Formula  Symmetry  Functional  Result
ZrRhGe2 (zirconium rhodium germanide)  Pbam, #55  r2SCAN  shear modulus 75 GPa; Young's modulus 195 GPa
beta-diarsenic tritelluride  R-3m, #166  r2SCAN+rVV10  barrier to sliding 2.46 meV/Å²
Ga2ZnSiAs4  P-42m, #111  r2SCAN  energy of formation -0.34 eV/atom
La2Pd3Ge5  Ibam  r2SCAN  density 8.15 g/cm³; energy above competing phases -24 meV/atom; cohesive energy 4.78 eV/atom; states at Fermi level 0.36 per eV per atom
Ca3Si2B15  Cmmm, #65  r2SCAN  energy of formation -0.42 eV/atom
ZnSiS3  C2/m, #12  HSE06  calculated band gap 3.84 eV
Ti5ZnSb3 (titanium zinc antimonide)  P6_3/mcm, #193  r2SCAN+rVV10  energy of formation -0.60 eV/atom
ilmenite-type zinc metagermanate  -  r2SCAN+rVV10  density-of-states mass of the electrons 0.26 mₑ; density-of-states mass of the holes 10.65 mₑ; electrons' least distance to the next band, among the states near their edge 3.65 eV; electron mass in the lightest direction 0.26 mₑ; electron mass in the heaviest direction 0.27 mₑ; distance from the electrons' edge to the other spin's 0.00 eV
TeSe3O  P1, #1  HSE06  complexity factor of the electrons in HSE06 1.3; electron mass in HSE06, in the lightest direction 0.98 mₑ; electron mass in HSE06, in the heaviest direction 4.18 mₑ; least vertical distance from the electrons' band to the next, near its edge, in HSE06 0.24 eV; assured complexity factor of the electrons in HSE06 1.2; assured density-of-states mass of the electrons in HSE06 1.85 mₑ
Zn6SiCl16  I-43m, #217  r2SCAN  volume 26.5 Å³/atom
intermetallic NbRh3(10-11) surface  P6_3/mmc, #194  r2SCAN  work function 4.73 eV
Au2ZnSiS4(101) surface  P-42c, #112  r2SCAN+rVV10  surface energy 0.35 J/m2